Simulation summary

According to r²SCAN+rVV10 with HSE06 band edges, the cubic HfO2(110)/trigonal AlPO4(10-10) heterointerface has a valence band discontinuity ΔE_v (positive if higher in HfO2) of 1.93 eV and a conduction band discontinuity ΔE_c (positive if higher in HfO2) of -0.48 eV.

According to r²SCAN+rVV10, Nb(110) on a B-terminated W2B(001) substrate (remark: this method failed its lab check) has a work of separation (WoS) of 5.50 J/m^2, an adhesion energy W_ad (capped at twice the metal's surface energy) of 4.96 J/m^2 and a contact angle θ of 0 °.

At the r²SCAN+rVV10 level, Ta(110) on a BeAl2O4(100) substrate shows an interfacial distance of 2.04 Å.

At the r²SCAN+rVV10 level, Bi(0001) on B-ended Mo2B(001) (CuAl2 structure) shows a work of separation (WoS) of 1.12 J/m^2, an adhesion energy W_ad (capped at twice the metal's surface energy) of 0.62 J/m^2, a contact angle θ of 0 ° and an interfacial distance of 1.99 Å.

According to r²SCAN+rVV10, 1L-phosphorene in contact with Nb(110) (remark: the sheet didn't stay whole) has a work of adhesion W_adh for rigid separation of 5.085 J/m^2, an interlayer distance of 1.761 Å, a work function Φ of the contact of 4.738 eV and a sheet-induced vacuum level shift of -0.892 eV.

According to r²SCAN+rVV10 with HSE06 band edges, the orthorhombic SrCaSn(101)/tetragonal Ca4Sb2O(001) heterointerface has a valence band discontinuity ΔE_v (positive if higher in SrCaSn) of 0.50 eV and a conduction band discontinuity ΔE_c (positive if higher in SrCaSn) of -0.25 eV.

At the r²SCAN with HSE06 band edges level, a crystalline HfZr/a-ZrO2 gate stack, with 4.5 O/nm² at the interface (remark: a learned potential made the glass; doubtful) shows a p-type Schottky barrier of 4.266 eV.

At the r²SCAN+rVV10 with HSE06 band edges level, a fcc Pd(111) contact on rhombohedral ZnGeO3(0001) (remark: this method failed a lab check: a barrier's change between two metals on one substrate) shows an n-type Schottky barrier of 1.42 eV and a p-type Schottky barrier of 3.04 eV.

At the r²SCAN+rVV10 level, Pm-3m LuPd(111) on I4122 CdAs2(100) shows a closest atomic contact across the interface of 2.65 Å and an interface dipole barrier of -1.14 eV.

According to DFT (r2SCAN), an a-B0.6Ta0.4O1.9 gate dielectric on GaN (remark: a learned potential made the glass) has a density of the insulating layer of 4.281 g/cm3 and an electronic dielectric constant of the gate insulator of 2.887.

At the r²SCAN+rVV10 with HSE06 band edges level, F-43m InSb(110) on P63/mmc BN(0001) shows a valence band discontinuity ΔE_v (positive if higher in InSb) of 2.21 eV and a conduction band discontinuity ΔE_c (positive if higher in InSb) of -3.21 eV.

According to r²SCAN+rVV10 with HSE06 band edges, a cubic RuAl(100) contact on cubic KCl(100) (remark: this method failed a lab check: a barrier's change between two metals on one substrate) has an n-type Schottky barrier of 1.74 eV and a p-type Schottky barrier of 4.85 eV.